Computed values

When a Zn atom (bonded to 4 O; to 3 O without the defect; 3.81 Å from the defect) at an O vacancy (charge 0; the missing O was bonded to 2 Ga and 1 Zn; nearest metals Ga at 1.5 Å, Ga at 1.6 Å, Zn at 3.3 Å, Ga at 3.3 Å and Ga at 3.5 Å) in amorphous Ga-Zn oxide (Ga:Zn = 2:1) is calculated with r²SCAN (remark: not checked against measurements; a learned potential made the glass; with the core hole its sign may differ), the initial-state Zn 1s binding-energy shift (relative to its element's mean in the defect-free film) is 0.05 eV and the initial-state Zn 1s binding-energy shift (relative to the same atom without the defect) is -0.29 eV.